{"formula": "α-cristobalite SiO2(101) with a single-silanol density of 4.9 nm⁻²", "case": "band of the bend of OH bonded to Si (the highest in wavenumber of 3 such; one mode per cell) at the reacting site before the step Zr-O-H* + HfCl4 → Zr-O-HfCl3* + HCl (earlier: ZrCl4 binds at O-H and loses Cl as HCl, then H2O replaces the grafted group's Cl with OH, releasing HCl (three times)), 1.6 nm² surface cell", "xc": "rev-vdW-DF2", "remark": "not checked against measurements", "infrared intensity per cell for polarization perpendicular to the surface [km/mol]": 32}